* Fr3Co2Br8 (R-3m): r²SCAN+U+rVV10 energy of formation -1.22 eV/atom
* monoclinic Li6Ag5Zn (C2/m): DFT (r2SCAN) volume 15.4 Å³/atom
* orthorhombic ZrSnSe4 (Pmn2_1): r²SCAN+rVV10 wavelength (dip in reflectance) 500 nm, reflectance (dip in reflectance) 28 %
* tetragonal FeRh4ZnGa2 (P4/mmm): DFT (r2SCAN) elastic constant (C11) 354 GPa, elastic constant (C12) 130 GPa, elastic constant (C13) 159 GPa, elastic constant (C33) 322 GPa, elastic constant (C44) 114 GPa, elastic constant (C66) 80.3 GPa